{"compound": "ordered Hf0.5Zr0.5O2", "space_group": "P21", "system": "carbon-on-hafnium substitution (C(Hf)), an ordered alloy", "method": "DD-RSH-CAM", "remark": "a charge may not be stable", "zero-phonon line (ZPL) for electron capture at q = +1 [eV]": 5.04, "lattice reorganization energy λ (e⁻ capture, initial q = +1) [eV]": 1.42, "average vibrational quantum for electron capture by a centre of charge +1 [meV]": 56, "lower limit of the Huang-Rhys parameter for electron capture at q = +1": 25.2, "classical barrier for nonradiative electron capture in the +1 charge state [eV]": 2.30, "peak photon energy emitted if electron capture by the +1 charge state is radiative [eV]": 3.62}
{"compound": "rhombohedral MoS2", "system": "hydrogen-on-sulfur substitution (H(S)), on the 3a site with 3 Mo neighbours at a mean 2.40 Å", "method": "hybrid DFT (HSE06)", "remark": "this method missed its lab check on levels", "zero-phonon line (ZPL) for electron capture at q = 0 [eV]": 0.73, "lattice reorganization energy λ (e⁻ capture, initial q = 0) [eV]": 0.09, "average vibrational quantum for electron capture by a centre of charge 0 [meV]": 44, "lower limit of the Huang-Rhys parameter for electron capture at q = 0": 2.0, "classical barrier for nonradiative electron capture in the 0 charge state [eV]": 1.17, "peak photon energy emitted if electron capture by the 0 charge state is radiative [eV]": 0.64}
{"compound": "tetragonal BaTiO3", "space_group": "P4mm", "system": "Cu on Ba's site", "method": "hybrid DFT (HSE06)", "remark": "the perfect host is probably unstable at 0 K; this method missed its lab check on levels", "zero-phonon line (ZPL) for electron capture at q = +1 [eV]": 2.30, "lattice reorganization energy λ (e⁻ capture, initial q = +1) [eV]": 1.18, "average vibrational quantum for electron capture by a centre of charge +1 [meV]": 74, "lower limit of the Huang-Rhys parameter for electron capture at q = +1": 15.9, "classical barrier for nonradiative electron capture in the +1 charge state [eV]": 0.27, "peak photon energy emitted if electron capture by the +1 charge state is radiative [eV]": 1.12}
{"compound": "Si2ON2", "space_group": "Cmc21", "system": "iridium-on-silicon substitution (Ir(Si))", "method": "hybrid DFT (HSE06)", "zero-phonon line (ZPL) for hole capture at q = -1 [eV]": 3.31, "reorganisation energy λ for hole capture by a centre of charge -1 [eV]": 0.97, "average phonon energy for hole capture in charge state -1 [meV]": 80, "classical hole capture barrier (q = -1) [eV]": 1.40, "vertical emission energy for radiative hole capture by the -1 state [eV]": 2.33, "emission FWHM at 300 K for hole capture in charge state -1 [eV]": 0.69}
{"compound": "hexagonal GeO2", "system": "gallium-on-germanium substitution (Ga(Ge))", "method": "hybrid DFT (HSE06)", "remark": "not checked against measurements", "zero-phonon line (ZPL) for electron capture at q = 0 [eV]": 4.24, "lattice reorganization energy λ (e⁻ capture, initial q = 0) [eV]": 1.40, "average vibrational quantum for electron capture by a centre of charge 0 [meV]": 59, "lower limit of the Huang-Rhys parameter for electron capture at q = 0": 23.6, "classical barrier for nonradiative electron capture in the 0 charge state [eV]": 1.45, "peak photon energy emitted if electron capture by the 0 charge state is radiative [eV]": 2.84}
{"compound": "InAl7N8", "space_group": "Cm", "system": "interstitial Fe, an ordered alloy", "method": "hybrid DFT (HSE06)", "remark": "a lower state may be missing; this method missed its lab check on levels", "zero-phonon line (ZPL) for hole capture at q = 0 [eV]": 3.73, "reorganisation energy λ for hole capture by a centre of charge 0 [eV]": 0.79, "vertical emission energy for radiative hole capture by the 0 state [eV]": 2.94, "emission FWHM at 300 K for hole capture in charge state 0 [eV]": 0.59}
{"compound": "ordered Ga0.125Al0.875N", "space_group": "Cm", "system": "cobalt-on-gallium substitution (Co(Ga)), an ordered alloy", "method": "r2SCAN with HSE06 band edges", "remark": "this method missed its lab check on levels", "zero-phonon line (ZPL) for electron capture at q = 0 [eV]": 2.80, "lattice reorganization energy λ (e⁻ capture, initial q = 0) [eV]": 0.57, "average vibrational quantum for electron capture by a centre of charge 0 [meV]": 88, "lower limit of the Huang-Rhys parameter for electron capture at q = 0": 6.5, "classical barrier for nonradiative electron capture in the 0 charge state [eV]": 2.15, "emission linewidth at 300 K for electron capture by the 0 charge state [eV]": 0.55}
{"compound": "rutile (TiO2)", "system": "sulfur-on-oxygen substitution (S(O))", "method": "r2SCAN with HSE06 band edges", "remark": "an unsure finite-size correction", "zero-phonon line (ZPL) for hole capture at q = +5 [eV]": 2.64, "reorganisation energy λ for hole capture by a centre of charge +5 [eV]": 2.03, "average phonon energy for hole capture in charge state +5 [meV]": 42, "Huang–Rhys factor (lower bound) for hole capture in the +5 charge state": 47.9, "classical hole capture barrier (q = +5) [eV]": 0.05}